Computed values

We ran PET-MAD-S 1.6 (machine-learned potential) on Ta₄Ge₃C (P-43m, No. 215) and found that its atomic volume is 21.2 Å3/atom.